Simulation summary

According to r2SCAN ΔSCF on r2SCAN+rVV10 geometries, an O atom (in C12H15HfO; bonded to H and Hf; accepting 2 H bonds from O) of the adsorbed product of the step O-Hf(MeCp)2(OMe)* + H2O → O-Hf(MeCp)2(OH)* + MeOH (earlier: Hf(MeCp)2Me(OMe) binds at O-H and loses Me as CH4) on α-cristobalite SiO2(101) with 4.9 single silanols per nm² (coverage 0.61 per nm²) (remark: its lab check passed, but had no case like this; the product may have lower forms) has an O 1s core-electron binding energy (CEBE) from the adsorbate-free substrate's vacuum level on a scale anchored to one measured line of 537.47 eV, an O 1s binding energy shift relative to the substrate peak of -0.50 eV, an O 1s core-level shift excluding final-state screening, relative to the same line of the substrate of -0.09 eV and a final-state contribution to the O 1s core-level shift relative to the substrate peak of -0.41 eV.